Simulation summary

Y2Te [Pnma] / r2SCAN+rVV10 / formation enthalpy: -1.02 eV/atom
K3ScMo3O12 [Pca21] / r²SCAN / formation enthalpy: -2.47 eV/atom
KTl3In2Cl6 [C2/m] / r2SCAN+rVV10 / formation enthalpy: -1.27 eV/atom
Cs3In2I5Br2 [I4/mmm] / r2SCAN+rVV10 / formation enthalpy: -1.26 eV/atom
Mn2FeNi [I-4m2] / r²SCAN / formation enthalpy: -0.06 eV/atom
LaZrNi2P2 [P-3m1] / r²SCAN / formation enthalpy: -1.24 eV/atom
Ni8In2Se [P4/mmm] / r²SCAN / formation enthalpy: -0.07 eV/atom
TlCdScTe3 [P21/m] / r2SCAN+rVV10 / formation enthalpy: -0.84 eV/atom
Sr2Pd6AuSb [C2/m] / r²SCAN / formation enthalpy: -0.55 eV/atom
HfTiGe [I4/mmm] / r²SCAN / formation enthalpy: -0.74 eV/atom
Ba2PaAs3 [C2/m] / r2SCAN+rVV10 / formation enthalpy: -1.38 eV/atom
Rb2Pb(SeO3)2 [R-3m] / r²SCAN / formation enthalpy: -1.37 eV/atom